orthorhombic Lu$_{4}$S$_{3}$O$_{4}$ (space group Amm2, No. 38) | mBJ | theoretical band gap 3.1 eV
cubic ZrRu$_{3}$B (space group Pm-3m, No. 221) | HSE (remark: without LO-TO splitting) | ω$_{max}$(Γ) 650 1/cm
Ga6P2As3Sb (space group P-4m2) | GGA-PBEsol | formation enthalpy -0.3 eV atom⁻¹
CsRbK2ZnAs2 (space group R3m) | HSE | lowest optical phonon frequency at Γ (imaginary shown as negative) 29.16 1/cm